{"formula": "MoTiSe2Te2", "sg": "P2/m", "case": "on the lattice of HfTiSe2Te2", "xc": "rVV10", "density of states within about 0.2 eV of the Fermi level [states/eV per atom]": 0.566, "spin polarisation near the Fermi level [%]": 48.78, "largest spin moment on one atom [μB]": 1.595}